Formula	Space group	Case	Functional	Remark	Result
trigonal Ge5S3Se7	No. 156	-	DFT-LDA	-	D(E) averaged from about 0.4 eV below to about 0.4 eV above EF 0.304 states/eV per atom
Ir3Al	P-3m1	on the lattice of Co3Al	DFT (PBE)	-	D(E) averaged from about 0.4 eV below to about 0.4 eV above EF 0.515 states/eV per atom
orthorhombic Pb2SnSe3	No. 47	under 1.5 GPa	DFT (PBE)	-	D(E) averaged from about 0.4 eV below to about 0.4 eV above EF 0.385 states/eV per atom
tetragonal HfV2H4	No. 88	under biaxial strain of -2% in the (100) plane	DFT (PBE)	-	D(E) averaged from about 0.4 eV below to about 0.4 eV above EF 0.476 states/eV per atom; E_strain 5.368 meV atom⁻¹; average in-plane stress (tensile positive) -5.160 GPa
monoclinic WHfS2Se2	No. 6	in the unit cell of WMoS2Se2	DFT-LDA	-	D(E) averaged from about 0.4 eV below to about 0.4 eV above EF 0.557 states/eV per atom
Zr4Al3C6	P63/mmc	+3% uniaxial strain along [0001], other dimensions held	AM05	-	D(E) averaged from about 0.4 eV below to about 0.4 eV above EF 0.103 states/eV per atom
trigonal Cu2SbI	No. 156	-	PBE+D4	-	D(E) averaged from about 0.4 eV below to about 0.4 eV above EF 0.299 states/eV per atom
cubic CuCo2Te4	No. 227	-	DFT-LDA	-	D(E) averaged from about 0.4 eV below to about 0.4 eV above EF 0.484 states/eV per atom
hexagonal TaMo3Se8	No. 187	under biaxial strain of -0.8% in the (0001) plane	GFN1-xTB (tight binding)	-	D(E) averaged from about 0.4 eV below to about 0.4 eV above EF 0.286 states/eV per atom; E_strain 1.201 meV atom⁻¹; average in-plane stress (tensile positive) -1.301 GPa
trigonal InBSb2	No. 156	-	DFT (PBEsol)	-	D(E) averaged from about 0.4 eV below to about 0.4 eV above EF 0.399 states/eV per atom
Nb4As3P	Cm	-	r2SCAN+D3(BJ)-ATM	-	D(E) averaged from about 0.4 eV below to about 0.4 eV above EF 0.240 states/eV per atom
Nb2Mo2Se3Te5	P3m1	-	rev-vdW-DF2	doubtful	D(E) averaged from about 0.4 eV below to about 0.4 eV above EF 0.483 states/eV per atom